RuNi7 (space group Fm-3m), Ir substituting for Ru, 1 in 4
functional: PBEsol+DMFT
maximum long-time d-shell magnetic moment in the paramagnetic phase: 0.460 μ_B
largest equal-time local magnetic moment of any d shell: 1.566 μ_B